Computed values

Within EAM (force field), Cu₄Pd₂Co₈NiPt (space group I4/mmm) (remark: doubtful: it relaxed to a cell whose proportions differ from the given one's by over 8%) is found to have an aggregate shear-wave velocity VS of 2.321 km/s and a θD from elastic constants of 340.0 K. Within r²SCAN, Be₂Si₂As₃P (space group C2) is found to have an aggregate shear-wave velocity VS of 4.233 km/s and a θD from elastic constants of 527.4 K. Within SevenNet-l3i5 (machine-learned potential), Cu8Zn4Al7Ga (space group Fmm2) is found to have an aggregate shear-wave velocity VS of 2.199 km/s and a θD from elastic constants of 300.7 K. Ba₂Mg₂Au₂Si₃Ge (space group C2) was studied in PET-MAD-S 1.6 (machine-learned potential), where its aggregate shear-wave velocity VS equals 2.557 km/s and its θD from elastic constants equals 299.4 K. La₄Pd₃PtGe₄N₄ (space group I4̄2m) was studied in PET-OMat-S (machine-learned potential), where its aggregate shear-wave velocity VS equals 2.288 km/s and its θD from elastic constants equals 292.8 K. K₄Li₂AlGaP₄ (space group I222) was studied in PBEsol, where its aggregate shear-wave velocity VS equals 2.914 km/s and its θD from elastic constants equals 339.6 K. Within r²SCAN, LaYMn₂Al₆ (space group Fm3̄m) is found to have an aggregate shear-wave velocity VS of 3.538 km/s and a θD from elastic constants of 438.7 K. Cr2CoNi5 (space group I4/mmm) was studied in PET-OMat-S (machine-learned potential), where its aggregate shear-wave velocity VS equals 3.481 km/s and its θD from elastic constants equals 518.6 K. NbMo₃Al₄ (space group I4mm) was studied in SevenNet-l3i5 (machine-learned potential), where its aggregate shear-wave velocity VS equals 2.574 km/s and its θD from elastic constants equals 344.9 K. K₃Na₃BiSb (space group Cm) was studied in PET-OMat-S (machine-learned potential), where its aggregate shear-wave velocity VS equals 1.521 km/s and its θD from elastic constants equals 150.6 K. Within PET-OMat-S (machine-learned potential), Ga₆PNAs₃Sb (space group Pm) is found to have an aggregate shear-wave velocity VS of 2.606 km/s and a θD from elastic constants of 309.1 K. Within PET-OMAD-S (machine-learned potential), MgCd4S3TeSe (space group Pm) is found to have an aggregate shear-wave velocity VS of 1.760 km/s and a θD from elastic constants of 197.3 K.